{"compound": "HfSSe", "space_group": "#164", "system": "S-site P (P_S), 12.5% P doping", "method": "hybrid DFT (HSE06)", "calculated HOMO-LUMO gap [eV]": 0.000}
{"compound": "WMo₃Se₆Te₂", "space_group": "#156", "system": "Te-site I (I_Te) (site 1 of 2), 1 of 6 replaced", "method": "DFT-PBEsol", "calculated HOMO-LUMO gap [eV]": 0.000}
{"compound": "epsilon-indium monoselenide", "system": "In-site Pb (Pb_In) (site 2 of 2), +1.5% biaxial strain in the (0001) plane, 1/16 doping", "method": "revPBE+D3(BJ)", "remark": "doubtful: the moment doesn't fit the electron count, so bands are partly filled on this k-mesh", "calculated HOMO-LUMO gap [eV]": 0.000}
{"compound": "Sn2Ge5Si5", "space_group": "Pm", "method": "DFT-PBEsol", "calculated HOMO-LUMO gap [eV]": 0.030}
{"compound": "Ga₂NAs", "space_group": "#156", "system": "neutral N monovacancy (V_N) (site 2 of 2), cell size N_atoms = 32", "method": "DFT-PBE", "remark": "doubtful: the moment doesn't fit the electron count, so bands are partly filled on this k-mesh", "calculated HOMO-LUMO gap [eV]": 0.000}
{"compound": "InAlSbBi", "space_group": "#160", "system": "neutral In-on-Sb antisite (In_Sb), cell size N_atoms = 28", "method": "DFT (r2SCAN)", "calculated HOMO-LUMO gap [eV]": 0.000}
{"compound": "scandium nitride (ScN)", "space_group": "#139", "system": "with -3% equibiaxial strain applied parallel to (001)", "method": "DFT-PBE", "calculated HOMO-LUMO gap [eV]": 0.000}
{"compound": "MoWSe4", "space_group": "P-3m1", "system": "Sb substituting for Mo, 16.7% Sb", "method": "optB86b-vdW", "calculated HOMO-LUMO gap [eV]": 0.000}
{"compound": "cubic Laves phase Au₂Pb", "method": "DFT (LDA)", "calculated HOMO-LUMO gap [eV]": 0.000}
{"compound": "SnSi9", "space_group": "Cm", "system": "neutral Sn-on-Si antisite (site 1 of 9), 30-atom cell", "method": "DFT-PBEsol", "calculated HOMO-LUMO gap [eV]": 0.000}
{"compound": "titanium platinum nickel silicide (Ti₂PtNiSi₂)", "space_group": "#26", "system": "neutral Ti monovacancy (V_Ti) (next to 4 Ni, 2 Pt, 5 Si and 4 Ti), cell size N_atoms = 24", "method": "DFT (LDA)", "calculated HOMO-LUMO gap [eV]": 0.000}
{"compound": "TiSnSSe₃", "system": "S-site Cl (Cl_S) in a sheet, 1 of 6 replaced", "method": "DFT (r2SCAN)", "calculated HOMO-LUMO gap [eV]": 0.000}
{"compound": "Ge₅Si", "space_group": "#8", "system": "biaxially strained by +1.5% in the (112̄0) plane ({110} in cubic notation)", "method": "DFT (LDA)", "calculated HOMO-LUMO gap [eV]": 0.000}
{"compound": "WMoS₂Te₂", "space_group": "#187", "system": "S-site P (P_S), 1 of 8 replaced", "method": "HSE03", "calculated HOMO-LUMO gap [eV]": 0.000}
{"compound": "lead hafnium nitride (Pb₃Hf₃N₈)", "space_group": "#44", "system": "N-site S (S_N) (site 4 of 4), 1 of 16 replaced", "method": "DFT (LDA)", "calculated HOMO-LUMO gap [eV]": 0.000}
{"compound": "GeSi3", "space_group": "Cm", "system": "P substituting for Si (site 4 of 6), 4.17% P", "method": "DFT-PBEsol", "calculated HOMO-LUMO gap [eV]": 0.000}
{"compound": "cesium tetrabromopalladate(II) (Cs₂PdBr₄)", "space_group": "#123", "system": "Br-site S (S_Br), 1 of 16 replaced", "method": "HSE06@PBE", "calculated HOMO-LUMO gap [eV]": 1.544, "net μ_spin per cell [Bohr magnetons]": 1, "max. atomic spin moment m_s [Bohr magnetons]": 0.388}
{"compound": "Mo₂S₃Se", "space_group": "#156", "system": "neutral Mo monovacancy (V_Mo) (next to 6 S), cell size N_atoms = 24", "method": "DFT (LDA)", "calculated HOMO-LUMO gap [eV]": 0.000}
{"compound": "C", "space_group": "Fmmm", "system": "B substituting for C, 1 in 48", "method": "GFN1-xTB (tight binding)", "calculated HOMO-LUMO gap [eV]": 0.000}
{"compound": "CuAu-ordered GaInSb2", "space_group": "P-4m2", "method": "DFT-PBE", "calculated HOMO-LUMO gap [eV]": 0.000}
{"compound": "W2S3Se", "space_group": "P3m1", "system": "N substituting for S (site 2 of 3), 1 in 12", "method": "HSE03", "remark": "doubtful: the step to a band edge, which was taken from another method's bands, may not hold here", "calculated HOMO-LUMO gap [eV]": 0.000}
{"compound": "Ge2Si", "space_group": "Pm", "method": "GFN1-xTB (tight binding)", "calculated HOMO-LUMO gap [eV]": 0.197}
{"compound": "Ge3Si5", "space_group": "Pm", "method": "GFN1-xTB (tight binding)", "calculated HOMO-LUMO gap [eV]": 0.188}
{"compound": "indium gallium aluminum phosphide (InGa₃AlP₅)", "space_group": "#160", "system": "neutral In-on-P antisite (In_P) (site 3 of 5), cell size N_atoms = 40", "method": "HSE03", "calculated HOMO-LUMO gap [eV]": 0.000}
{"compound": "yttrium scandium indium nitride (Y₂Sc₂InN₅)", "space_group": "#139", "system": "N-site C (C_N) (next to 1 In, 4 Sc and 1 Y), 20% C doping", "method": "DFT-PBEsol", "remark": "doubtful: the moment doesn't fit the electron count, so bands are partly filled on this k-mesh", "calculated HOMO-LUMO gap [eV]": 0.000}
{"compound": "K3As", "space_group": "P63/mmc", "system": "Ge substituting for As, 1 in 6", "method": "DFT-PBEsol", "remark": "doubtful: the moment doesn't fit the electron count, so bands are partly filled on this k-mesh", "calculated HOMO-LUMO gap [eV]": 0.000}
{"compound": "Al₂NP", "space_group": "#160", "system": "Al-site In (In_Al) (4-fold site), 1 of 14 replaced", "method": "hybrid DFT (HSE06)", "calculated HOMO-LUMO gap [eV]": 0.050}
{"compound": "boron arsenide (BAs)", "space_group": "#194", "method": "GFN1-xTB (tight binding)", "calculated HOMO-LUMO gap [eV]": 0.000}
{"compound": "Hf3ZrS5Se3", "space_group": "Pm", "system": "P substituting for S (site 3 of 5), 1 in 10", "method": "DFT-PBE", "calculated HOMO-LUMO gap [eV]": 0.000}
{"compound": "GeSiN₂O", "space_group": "#1", "system": "Ge-site Sb (Sb_Ge), 1 of 7 replaced", "method": "HSE06@PBE", "calculated HOMO-LUMO gap [eV]": 1.481, "net μ_spin per cell [Bohr magnetons]": 1, "max. atomic spin moment m_s [Bohr magnetons]": 0.182}
{"compound": "In₅GaPAs₅", "space_group": "#156", "method": "DFT-PBEsol", "calculated HOMO-LUMO gap [eV]": 0.000}
{"compound": "cadmium mercury sulfide (CdHgS₂)", "space_group": "#160", "system": "Hg-site Ga (Ga_Hg), 1 of 7 replaced", "method": "PW91", "calculated HOMO-LUMO gap [eV]": 0.000}